## Si: silicon with 1 Au, 2 C and 2 H added, and 2 Si removed, structure 3dc348
r2SCAN meta-GGA results
E − E_initial: -4.21 eV